Calculated properties

We ran r2SCAN+U+rVV10 on NaYMnBr6 in P-31c and found that its nearest neighbours (Mn–Br) is 2.70 Å, its nearest neighbours (Y–Br) is 2.79 Å and its nearest neighbours (Na–Br) is 2.95 Å. We ran DFT (r2SCAN) on Mg5Rh4Ir in P4/mmm and found that its nearest neighbours (Mg–Rh) is 2.67 Å and its nearest neighbours (Mg–Ir) is 2.68 Å. We ran r2SCAN+rVV10 on In2Ga3Bi2 in C2/m and found that its nearest neighbours (Ga–Ga) is 2.62 Å, its nearest neighbours (In–Ga) is 2.94 Å and its nearest neighbours (Ga–Bi) is 3.04 Å. We ran DFT (r2SCAN) on Y5AlSi5 in Cmcm and found that its nearest neighbours (Si–Si) is 2.44 Å, its nearest neighbours (Al–Si) is 2.67 Å and its nearest neighbours (Y–Si) is 2.94 Å. When Cu2SbF8 in C2/m is calculated with r2SCAN+U, the nearest neighbours (Sb–F) is 1.89 Å and the nearest neighbours (Cu–F) is 1.97 Å. We ran DFT (r2SCAN) on MnRhZnGa in F-43m and found that its nearest neighbours (Mn–Ga) is 2.61 Å, its nearest neighbours (Mn–Zn) is 2.61 Å and its nearest neighbours (Rh–Zn) is 2.61 Å. We ran DFT (r2SCAN) on CsNaSnF6 in P312 and found that its nearest neighbours (Sn–F) is 1.98 Å, its nearest neighbours (Na–F) is 2.31 Å and its nearest neighbours (Cs–F) is 3.01 Å. When Cs2Cu2VTe4 in C222 is calculated with r2SCAN+rVV10, the nearest neighbours (V–Te) is 2.58 Å, the nearest neighbours (Cu–Te) is 2.60 Å and the nearest neighbours (Cs–Te) is 3.85 Å. When CsNaTl2Br8 in I-4 is calculated with r2SCAN+rVV10, the nearest neighbours (Tl–Br) is 2.60 Å, the nearest neighbours (Na–Br) is 3.16 Å and the nearest neighbours (Cs–Br) is 3.46 Å. We ran r2SCAN+rVV10 on FeTaNb2Se10 in Pm and found that its nearest neighbours (Se–Se) is 2.34 Å, its nearest neighbours (Ta–Se) is 2.46 Å, its nearest neighbours (Fe–Se) is 2.47 Å and its nearest neighbours (Nb–Se) is 2.63 Å. We ran DFT (r2SCAN) on Ce2CoGe in P21/m and found that its nearest neighbours (Ce–Co) is 2.04 Å, its nearest neighbours (Co–Ge) is 2.43 Å and its nearest neighbours (Ce–Ge) is 2.98 Å. When Zn2In2Sn in P4/mbm is calculated with DFT (r2SCAN), the nearest neighbours (Zn–Zn) is 2.52 Å, the nearest neighbours (Zn–Sn) is 2.89 Å and the nearest neighbours (Zn–In) is 2.94 Å. When Cd2PdO4 in Pbam is calculated with DFT (r2SCAN), the nearest neighbours (Pd–O) is 2.00 Å and the nearest neighbours (Cd–O) is 2.30 Å. When SrCrPa2O8 in Cmmm is calculated with DFT (r2SCAN), the nearest neighbours (Cr–O) is 1.90 Å, the nearest neighbours (Pa–O) is 2.14 Å and the nearest neighbours (Sr–O) is 2.33 Å. When Ta5Nb2Ni6 in R-3m is calculated with DFT (r2SCAN), the nearest neighbours (Ni–Ni) is 2.41 Å, the nearest neighbours (Ta–Ni) is 2.55 Å, the nearest neighbours (Ta–Ta) is 2.65 Å and the nearest neighbours (Nb–Ni) is 2.80 Å. We ran DFT (r2SCAN) on Zr3NiRhAuAl3 in P-6 and found that its nearest neighbours (Ni–Al) is 2.47 Å, its nearest neighbours (Zr–Rh) is 2.73 Å and its nearest neighbours (Au–Al) is 2.74 Å.